First-principles data

Task: estimate the r²SCAN+rVV10 result for BiCu$_4$O$_3$ (space group No. 2).
Answer: mass per unit volume 8.17 g/cc, E$_{compound}$ − E$_{competing}$ phases 116 meV atom⁻¹, cohesive energy E$_c$ 4.07 eV atom⁻¹ and density of states at the Fermi level 0.20 per eV per atom